Simulation summary

- Y2AgAuTi4O12 in Pm: HSE06 (remark: doubtful: it includes the strain energy of another functional's geometry) formation energy referenced to the Pmn21 phases of YAuTi2O6 and YAgTi2O6 7.086 meV/atom